Calculated properties

(10-11)-oriented Ga5Sr surface in #191 / r²SCAN+rVV10 / E_surf 0.66 J/m²
Mo3Mn3B8 in Pmm2 / r2SCAN meta-GGA / max. atomic moment 3.00 μ_B / Js 0.00 T / absolute DOS spin polarization at EF 0.00 % / energy of the lowest non-ferromagnetic order relative to the ferromagnetic state -12 meV per magnetic atom
CrOF in #59 / r²SCAN+U+rVV10 / modulus of rigidity 62 GPa / E 149 GPa
Li3GaB2O6 in #2 / HSE06 hybrid DFT / calculated direct band gap 6.36 eV
Ca3Ag8 in Im-3m / r2SCAN meta-GGA / ΔEf -0.21 eV per atom
Y3NiPt in P21/m, (100) surface, no spin / r2SCAN meta-GGA / E_surf 0.92 J/m²
SnIn16Sr15O40 in #1 / r²SCANh / calculated energy gap including spin-orbit interaction 2.13 eV / theoretical density 5.79 g/cm^3 / E_compound − E_competing phases 72 meV/atom
(100)-oriented Zr4GeTe5 surface in #12 / r²SCAN+rVV10 / E_surf 0.43 J/m²
Cd4Au2Ac in #136 / r2SCAN meta-GGA / calculated bandgap energy 0.00 eV
Tl4ThTe4 in C2/m, (10-1) surface / r2SCAN meta-GGA / E_surf 0.11 J/m²
Cd5Ag5Mg2 in #12, neutral vacancy on the magnesium sublattice / r2SCAN meta-GGA / change in net magnetic moment per vacancy 0.00 μ_B
Zn4CdSe5 in #119 / a search for surface states (r²SCAN+rVV10) (remark: may differ on a face or cut of like energy) / calculated energy depth to which empty surface states extend into the bandgap 0.00 eV / calculated in-gap extent of occupied surface states above the bulk VBM 0.00 eV / calculated total in-gap energy width of surface states 0.00 eV